First-principles data

AgYZn4 [P6/mmm] by HISS (remark: without LO-TO splitting) → top zone-centre optical mode 196 cm^-1
Ga2AsSb [Cm], +1.5% uniaxial strain parallel to [100] by LDA → ΔE vs. the undeformed cell 1.919 meV per atom, longitudinal stress in uniaxial tension (+) or compression (−) 1.638 GPa